DFT results

When CoPtSe4 (P2/m) is calculated with HSE, the calculated band gap is 0.0 eV.

When Cl incorporated on the Te sublattice (next to 2 Cd and 2 Mg) in Mg3CdTe4 (P-4m2) (sublattice concentration 1/16) is calculated with r²SCAN, the lattice constant a is 4.571 Å, the lattice constant c is 13.05 Å, the mean distance from the doped site to its 4 nearest neighbours is 2.821 Å and the change in volume per atom is -0.147 %.

We ran LDA on a (010)-oriented surface of V5Ru6Zn (Cmmm) (6.3 Å thick) and found that its calculated band gap is 0.0 eV.

When Pb4Sn4Se2SbTe5 (R3m) (middle pair) is calculated with CHGNet 0.3.0 (machine-learned potential), the interaction energy of the pair (negative for attraction) is 0.037 eV.

When the (100) surface of UIrSi3 (I4mm) (6.2 Å film) is calculated with PBEsol+D3(BJ) (remark: doubtful: it includes the strain energy of another functional's geometry), the surface energy is 2.3 J/m².

We ran GGA-PBEsol on a (11-20)-oriented surface of V4ZnGeC2 (P-6m2) (7.3 Å thick) and found that its work function is 4.0 eV.

When the neutral Ge vacancy (next to 2 Ge, 2 Ir and 4 Ni) in IrNiGe2 (Pmc2_1) (32 atoms/cell) is calculated with GGA-PBEsol, the density of states within about 0.4 eV of the Fermi level is 0.439 states/eV per atom.

We ran GGA-PBEsol on a (100) film of YMn2GeSi (about 8 Å thick, with Re for the outermost Mn) and found that its mean distance to the nearest neighbour is 2.499 Å, its height between the outermost atoms is 6.830 Å and its distance from a replaced site to the nearest atom of the rest of the film is 2.390 Å.

We ran rVV10 on a two-dimensional (2D) nanosheet of Sn2InSbTe5 (P2_1) (number of layers: 2) and found that its ionization energy is 4.6 eV.

We ran r²SCAN on the neutral Si vacancy (site 4 of 4) in Ge3Si7 (I-4m2) (50-atom host supercell, Si-rich regime) and found that its formation energy is 3.1 eV.

When W2Ir9Ni (P4/mmm) is calculated with r²SCAN, the lattice constant a is 3.849 Å and the lattice constant c is 11.48 Å.

When the neutral Si vacancy (5-fold site) in Sr2Cu4ZnSi3 (P-4m2) (30 atoms/cell) is calculated with r²SCAN, the mean outward shift of the defect site's first shell of neighbours is 0.394 Å and the largest shift of a host atom is 0.549 Å.

When Li6Nb2PO6 (P1) (near configuration) is calculated with GGA-PBEsol, the calculated gap between filled and empty levels is 0.308 eV.

When Cs2InBr5 (P4/mmm) is calculated with PBEsol+D3, the volume is 39 Å³ per atom.

We ran GGA-PBEsol on Sc8P3S4O (R-3m) and found that its density of states within about 0.4 eV of the Fermi level is 0.389 states/eV per atom.

We ran TM on the neutral Ta vacancy (next to 12 Ta and 2 W) in Ta5W (Cmmm) (24-atom host supercell, Ta-rich regime) (remark: doubtful: it includes the strain energy of another functional's geometry) and found that its formation energy is 4.0 eV.

When neutral Pt on the Ni site in Zr2PtNiGe4 (Pm) (32-site supercell, all Δμ = 0 relative to the elemental phases) is calculated with GGA-PBEsol, the formation energy is -0.5 eV.

We ran vdW-DF-C09 on a neutral Pb interstitial in Ca2ZrPbO6 (R3) (40-atom cell) (remark: doubtful) and found that its calculated widest gap near the Fermi level is 1.091 eV.

When Mg2InBi (Pmmn) is calculated with HSE (remark: doubtful), the density of states within about 0.4 eV of the Fermi level is 0.401 states/eV per atom.

We ran GGA-PBEsol on a (110)-oriented surface of Ca2PtAu (P4/mmm) (5.0 Å thick) (remark: doubtful) and found that its density of states within about 0.2 eV of the Fermi level is 0.392 states/eV per atom.

We ran HSE on a (001)-oriented slab of Co5Ni2 (thickness ≈ 11 Å, indexed as {210} in the underlying cubic cell, Ru substituted for the outermost Co) (remark: doubtful: the run may have ended in a false, metastable or unconverged electronic or spin state) and found that its density of states within about 0.2 eV of the Fermi level is 0.308 states/eV per atom, its spin polarisation near the Fermi level is -25.34 % and its largest spin moment on one atom is 2.139 μB.

When Ru4IrCo5 (P3m1) is calculated with GGA-PBEsol, the elastic constant C13 is 158.5 GPa, the elastic constant C33 is 502.7 GPa, the elastic constant C44 is 122.0 GPa, the largest spin moment on one atom is 1.698 μB and the Poisson's ratio (Hill average) is 0.277.

We ran GGA-PBEsol on Si incorporated on the Ga sublattice in V6CrGa (Pm-3) (sublattice concentration 1/4) and found that its density of states within about 0.4 eV of the Fermi level is 1.015 states/eV per atom.

We ran r²SCAN on a (001)-oriented surface of In2Sn (C2/m) (13.0 Å thick) and found that its surface energy is 0.3 J/m².